CrMo2CN2(11-20) surface (P-6m2), 5.6 Å film; BLYP; mean density of states in a window of roughly ±0.2 eV centred on EF 0.566 states/eV per atom